First-principles data

- amorphous SiO2 surface bearing 4.1 OH groups per nm², reaction C6H15Si* + H2 → C6H16Si + H* at a full inhibitor layer of butyl(dimethylamino)dimethylsilane (bound by SiMe2(nBu)(NMe2) + H* → SiC6H15* + C2H7N; 2.1 per nm²), 1.45 nm² cell, gas at 10 Pa: transition-state theory on HSE06-D3(BJ)//r2SCAN+rVV10 (remark: r2SCAN+rVV10 missed its lab check on layers' densities and losses; one patch of a glass that a learned potential made; the slab has a lower form) log10 of the site-normalised net rate (s⁻¹) at 150 °C, parallel reactions not considered -28.3, log10 of the site-normalised net rate (s⁻¹) at 250 °C, parallel reactions not considered -22.5, log10 of the site-normalised net rate (s⁻¹) at 350 °C, parallel reactions not considered -18.5, log10 of the site-normalised net rate (s⁻¹) at 450 °C, parallel reactions not considered -15.6
- bare W(110), reaction MoF6 → MoF5* + F* at a full inhibitor layer of ethanol (bound by EtOH → C2H5O* + ½ H2; 6.7 per nm²), less one molecule per cell,, 1.48 nm² cell, gas at 10 Pa: transition-state theory on rev-vdW-DF2//r2SCAN+rVV10 (remark: not checked against measurements; each molecule is taken to wait as the bound ion; from a constrained structure, not a true saddle; the adsorbed precursor is ionized, so this holds only at about one per cell; the inhibitors move aside, over an unknown barrier; the reference layer relaxed to a lower form; the top may be a constrained point on the way into the layer; with estimated vibrations) log10 of the site-normalised net rate (s⁻¹) at 250 °C, parallel reactions not considered -0.3, log10 of the site-normalised net rate (s⁻¹) at 400 °C, parallel reactions not considered -1.0, log10 of the site-normalised net rate (s⁻¹) at 550 °C, parallel reactions not considered -3.0
- pristine Cu(110), reaction MoCl5 → MoCl5* (between the inhibitors) at a full inhibitor layer of aniline (bound by aniline → C6H6N* + ½ H2; 3.7 per nm²), 1.08 nm² cell: rev-vdW-DF2//r2SCAN+rVV10 (remark: not checked against measurements; the top may be a constrained point on the way into the layer) transition-state energy referenced to the reactants at infinite separation -0.73 eV
- clean TiN(100), reaction [C6H6N]* + InCp → C5H5* + [C6H6N]In (InCp = (cyclopentadienyl)indium) at a full inhibitor layer of aniline (bound by aniline → C6H6N* + ½ H2; 4.5 per nm²), 1.78 nm² cell: r2SCAN+rVV10 (remark: not checked against measurements; from a constrained structure, not a true saddle; its electronic state is in doubt) activation barrier from the adsorbed state 4.00 eV
- hydroxylated monoclinic HfO2(-111), with 2.3 terminal OH and 2.3 bridging OH per nm², reaction O-H* + HfCl4 → O-HfCl3* + HCl at a full inhibitor layer of (dimethylamino)trimethylsilane (bound by SiMe3(NMe2) + H* → SiC3H9* + C2H7N; 3.1 per nm²), less one molecule per cell,, 1.31 nm² cell: rev-vdW-DF2//r2SCAN+rVV10 (remark: not checked against measurements; from a constrained structure, not a true saddle; the reference layer relaxed to a lower form) transition-state energy referenced to the reactants at infinite separation -0.67 eV, activation barrier from the adsorbed state 1.30 eV, inhibitor-induced shift in transition-state energy (inhibited minus uninhibited surface, each at its best site) 1.29 eV
- Ru(0001), with a quarter layer of O in hcp hollows (2×2), reaction Hf(OtBu)4 → Hf(OtBu)3* + OtBu* (Hf(OtBu)4 = tetrakis(tert-butoxo)hafnium), 1.76 nm² cell, gas at 10 Pa: transition-state theory on r2SCAN+rVV10 (remark: this method missed its lab check on sticking probabilities; the saddle covers only part of the step; the saddle may be that of another motion) log10 of the backward rate constant (s⁻¹) at 250 °C 1.1
- amorphous Al2O3 surface bearing 7.2 OH groups per nm², reaction O-H* + MoCl5 → O-MoCl4* + HCl at a full inhibitor layer of octylphosphonic acid (bound by OctPO3H2 → OctPO3H2*; 4.5 per nm²), less one molecule per cell,, 1.11 nm² cell: HSE06-D3(BJ)//r2SCAN+rVV10 (remark: not checked against measurements; from a constrained structure, not a true saddle; one patch of a glass that a learned potential made; the reference layer relaxed to a lower form; the slab has a lower form; the true top may be higher) transition-state energy referenced to the reactants at infinite separation 0.30 eV, activation barrier from the adsorbed state 1.41 eV, inhibitor-induced shift in transition-state energy (inhibited minus uninhibited surface, each at its best site) 1.75 eV
- bare Pt(111), reaction Ru(tmm)(CO)3 → C7H5O3Ru* + H* (by C-H scission; Ru(tmm)(CO)3 = tricarbonyl(trimethylenemethane)ruthenium) at a full inhibitor layer of butylphosphonic acid (bound by BuPO3H2 → PC4H10O3* + ½ H2; 4.8 per nm²), 1.67 nm² cell: optB88-vdW//r2SCAN+rVV10 (remark: not checked against measurements; from a constrained structure, not a true saddle) transition-state energy referenced to the reactants at infinite separation 5.39 eV, activation barrier from the adsorbed state 5.86 eV, inhibitor-induced shift in transition-state energy (inhibited minus uninhibited surface, each at its best site) 7.60 eV